Simulation summary

formula  space group  case  theory  calculated electronic band gap [eV]
Li₄SrAs₂(112̄0) surface  No. 166  4.4 Å film  HISS  1.36
Y₃RhPd₂Sn₃(101̄0) surface  No. 189  13.0 Å film  HSE06  0.00
V₃SiC(001) surface  No. 62  11.1 Å film  HSE06  0.00
Cs₂NbSeCl₅(100) surface  No. 107  10.9 Å film  PBEsol  1.58
W2O3I4  C2/m  -  rVV10  0.00
B11 TiAu(100) surface  No. 129  6.6 Å film  HISS  0.00
In₂AlSb₃(100) surface  No. 36  8.9 Å film  r2SCAN  0.00
tetragonal caesium superoxide  -  -  r2SCAN  0.00
AgNiO₂ (silver nickel oxide)  -  (100) slab, about 10 Å thick (on the ordered crystal's own axes), with Se for the outermost O  r2SCAN  0.00
Ti₅Pd  No. 123  -  HSE06  0.00
MnAl  P4/mmm  -  PBEsol+SOC  0.00
Y5IrZn4  P4/mmm  -  HSE06  0.00
TiTaSn  -  (001) slab, about 7 Å thick, with Al for the outermost Sn  HSE06  0.00
CaIrGa₄  No. 51  -  r2SCAN+SOC  0.00
Hf₂TaRu  No. 123  -  MS1  0.00
PbAt₂  No. 166  -  rVV10  1.31